{"compound": "amorphous HfO2 with adsorbed O-Co(C5H5)* (OH density 6.7 per nm²) from the reaction of cobaltocene (CoCp2) with O-H* that releases cyclopentadiene", "system": "H2 adsorbed, A = 1.19 nm² per cell", "method": "r2SCAN+rVV10", "remark": "one patch of a glass that a learned potential made; the precursor's own reaction is doubtful; the reference surface relaxed to a lower form", "change in the cell's dipole moment on adsorption (positive if its positive end points outward) [e Å]": 0.01, "zero-point correction to the adsorption energy [eV]": 0.05, "harmonic entropy of adsorption (250 °C, 1 bar) [J/(mol K)]": -67}